Computed values

BaNp2F8 (space group C2/m) | r2SCAN+U | main component V_zz of the EFG tensor at Ba: 7.12 ×10²¹ V/m² | asymmetry parameter η of the Ba EFG tensor: 0.26 | magnitude of C_Q(Ba): 40.6 MHz | highest nuclear quadrupole resonance frequency of barium: 20.6 MHz
Cu2LaCa2Ge2 (space group No. 166) | r2SCAN+rVV10 | main component V_zz of the EFG tensor at Ca: 0.17 ×10²¹ V/m² | asymmetry parameter η of the Ca EFG tensor: 0.00 | magnitude of C_Q(Ca): 0.164 MHz | highest nuclear quadrupole resonance frequency of calcium: 0.035 MHz | main component V_zz of the EFG tensor at La: -2.52 ×10²¹ V/m² | asymmetry parameter η of the La EFG tensor: 0.00
Ga3Rh2Hf3 (space group No. 189) | r2SCAN meta-GGA | main component V_zz of the EFG tensor at Ga: -6.96 ×10²¹ V/m² | asymmetry parameter η of the Ga EFG tensor: 0.26 | magnitude of C_Q(Ga): 28.8 MHz | highest nuclear quadrupole resonance frequency of gallium: 14.6 MHz
Rh3As2 (space group No. 115) | r2SCAN meta-GGA | main component V_zz of the EFG tensor at As: 9.02 ×10²¹ V/m² | asymmetry parameter η of the As EFG tensor: 0.11 | magnitude of C_Q(As): 67.8 MHz | highest nuclear quadrupole resonance frequency of arsenic: 34.0 MHz
C2H12ClNNa2O8P2 (space group No. 11) | r2SCAN+rVV10 | main component V_zz of the EFG tensor at P: 3.72 ×10²¹ V/m² | asymmetry parameter η of the P EFG tensor: 0.72 | main component V_zz of the EFG tensor at N: 2.90 ×10²¹ V/m² | asymmetry parameter η of the N EFG tensor: 0.00 | magnitude of C_Q(N): 1.43 MHz | highest nuclear quadrupole resonance frequency of nitrogen: 1.08 MHz
ScAg2Ga2 (space group R-3m) | r2SCAN meta-GGA | main component V_zz of the EFG tensor at Sc: 0.01 ×10²¹ V/m² | main component V_zz of the EFG tensor at Ag: 2.24 ×10²¹ V/m² | asymmetry parameter η of the Ag EFG tensor: 0.00 | main component V_zz of the EFG tensor at Ga: 6.39 ×10²¹ V/m² | asymmetry parameter η of the Ga EFG tensor: 0.00 | magnitude of C_Q(Ga): 26.4 MHz
Al2Pd5ZrY2 (space group No. 127) | r2SCAN meta-GGA | main component V_zz of the EFG tensor at Y: 4.60 ×10²¹ V/m² | asymmetry parameter η of the Y EFG tensor: 0.42 | main component V_zz of the EFG tensor at Zr: -3.74 ×10²¹ V/m² | asymmetry parameter η of the Zr EFG tensor: 0.00 | magnitude of C_Q(Zr): 15.9 MHz | highest nuclear quadrupole resonance frequency of zirconium: 4.77 MHz
CaPbC2O6 (space group No. 148) | r2SCAN meta-GGA | main component V_zz of the EFG tensor at Ca: -1.17 ×10²¹ V/m² | asymmetry parameter η of the Ca EFG tensor: 0.00 | magnitude of C_Q(Ca): 1.16 MHz | highest nuclear quadrupole resonance frequency of calcium: 0.248 MHz | main component V_zz of the EFG tensor at Pb: -4.34 ×10²¹ V/m² | asymmetry parameter η of the Pb EFG tensor: 0.00
InRhHf4 (space group No. 123) | r2SCAN meta-GGA | main component V_zz of the EFG tensor at Rh: -4.87 ×10²¹ V/m² | asymmetry parameter η of the Rh EFG tensor: 0.00 | main component V_zz of the EFG tensor at In: -6.76 ×10²¹ V/m² | asymmetry parameter η of the In EFG tensor: 0.00 | magnitude of C_Q(In): 126 MHz | highest nuclear quadrupole resonance frequency of indium: 21.0 MHz
VMn2Na2Se6 (space group No. 12) | r2SCAN meta-GGA | main component V_zz of the EFG tensor at Na: -0.41 ×10²¹ V/m² | asymmetry parameter η of the Na EFG tensor: 0.33 | magnitude of C_Q(Na): 1.02 MHz | highest nuclear quadrupole resonance frequency of sodium: 0.520 MHz | main component V_zz of the EFG tensor at Mn: 0.83 ×10²¹ V/m² | asymmetry parameter η of the Mn EFG tensor: 0.39
Rh3Co2Ca2B4 (space group No. 69) | r2SCAN meta-GGA | main component V_zz of the EFG tensor at Ca: -2.72 ×10²¹ V/m² | asymmetry parameter η of the Ca EFG tensor: 0.90 | magnitude of C_Q(Ca): 2.68 MHz | highest nuclear quadrupole resonance frequency of calcium: 0.525 MHz | main component V_zz of the EFG tensor at Co: 2.06 ×10²¹ V/m² | asymmetry parameter η of the Co EFG tensor: 0.61
Hf3CPN (space group No. 164) | r2SCAN meta-GGA | main component V_zz of the EFG tensor at C: 0.50 ×10²¹ V/m² | asymmetry parameter η of the C EFG tensor: 0.00 | main component V_zz of the EFG tensor at P: 0.16 ×10²¹ V/m² | asymmetry parameter η of the P EFG tensor: 0.00 | main component V_zz of the EFG tensor at N: -0.43 ×10²¹ V/m² | asymmetry parameter η of the N EFG tensor: 0.00
Fe8Nb3Hf (space group No. 156) | r2SCAN meta-GGA | main component V_zz of the EFG tensor at Hf: 2.36 ×10²¹ V/m² | asymmetry parameter η of the Hf EFG tensor: 0.00 | magnitude of C_Q(Hf): 192 MHz | highest nuclear quadrupole resonance frequency of hafnium: 41.2 MHz
Cu3AgSe2 (space group No. 12) | r2SCAN meta-GGA | main component V_zz of the EFG tensor at Ag: 3.84 ×10²¹ V/m² | asymmetry parameter η of the Ag EFG tensor: 0.61
Ag2Pd3Y3 (space group No. 193) | r2SCAN meta-GGA | main component V_zz of the EFG tensor at Ag: -1.48 ×10²¹ V/m² | asymmetry parameter η of the Ag EFG tensor: 0.00
GaMgSc2C (space group No. 123) | r2SCAN meta-GGA | main component V_zz of the EFG tensor at Sc: -11.7 ×10²¹ V/m² | asymmetry parameter η of the Sc EFG tensor: 0.06 | magnitude of C_Q(Sc): 62.2 MHz | highest nuclear quadrupole resonance frequency of scandium: 13.3 MHz | main component V_zz of the EFG tensor at Mg: -3.91 ×10²¹ V/m² | asymmetry parameter η of the Mg EFG tensor: 0.00